[PBEsol (partly with r²SCAN force constants) + T-matrix and Boltzmann transport] 4H-SiC in P63mc, interstitial P, 4H polytype, charge +3, no free-carrier scattering, 1e20 defects/cm³, averaged over directions (remark: the same calculation in r2SCAN missed its lab check on dopants that give free carriers; the defect's scattering is probably a little low; from a small supercell, whose images affect the defect strongly; the force constants are rough): reduction in lattice thermal conductivity at 300 K = 44 %, excess thermal resistivity at 300 K = 1.9 m K/kW
[r²SCAN + T-matrix and Boltzmann transport] cubic diamond (C), substitutional Pt, defect conc. 1E20/cm3, q = -1, 3 unpaired e⁻, excl. free-carrier scattering (remark: this method missed its lab check on dopants that give free carriers; leaves out scattering by the defect's spin or reorientation): reduction in lattice thermal conductivity at 300 K = 81 %, excess thermal resistivity at 300 K = 1.9 m K/kW
[PBEsol (partly with r²SCAN force constants) + T-matrix and Boltzmann transport] α-Al2O3 in R-3c, N at the O position, q = -1, defect density 1×10²⁰ cm⁻³, without phonon-carrier scattering, orientational average (remark: the same calculation in r2SCAN missed its lab check on dopants that give free carriers; the defect's scattering is probably a little low): reduction in lattice thermal conductivity at 300 K = 3.5 %, excess thermal resistivity at 300 K = 0.98 m K/kW
[r²SCAN + T-matrix and Boltzmann transport] wurtzite AlN in P63mc, Sb on Al's site, charge +2, no free-carrier scattering, 1e20 defects/cm³, averaged over directions (remark: this method missed its lab check on dopants that give free carriers; the defect's scattering is probably a little low): reduction in lattice thermal conductivity at 300 K = 63 %, excess thermal resistivity at 300 K = 5.0 m K/kW
[r²SCAN + T-matrix and Boltzmann transport] diamond cubic Si in Fd-3m, Te on Si's site, charge +1, 1 unpaired electron, no free-carrier scattering, 1e20 defects/cm³ (remark: this method missed its lab check on dopants that give free carriers; leaves out scattering by the defect's spin or reorientation; sensitive to a small gap between the defect's levels): reduction in lattice thermal conductivity at 300 K = 63 %, excess thermal resistivity at 300 K = 10 m K/kW
[r²SCAN + T-matrix and Boltzmann transport] ZnInGaO4 in R3m, O vacancy, orientational average, 1×10²⁰ cm⁻³ neutral defects on Zn1In3-coordinated oxygen sites of the ordered structure (remark: this method missed its lab check; the real, disordered material conducts heat much less well; probably a little high, from the phonon mesh; a lower structure may have been missed; this charge state may not be the stable one): reduction in lattice thermal conductivity at 300 K = 30 %, excess thermal resistivity at 300 K = 17 m K/kW
[PBEsol (partly with r²SCAN force constants) + T-matrix and Boltzmann transport] bixbyite In2O3 in Ia-3, Rh at the In position, 1 × 10²⁰ cm⁻³ neutral defects on S6 indium sites (remark: the same calculation in r2SCAN missed its lab check): reduction in lattice thermal conductivity at 300 K = 4.0 %, excess thermal resistivity at 300 K = 3.3 m K/kW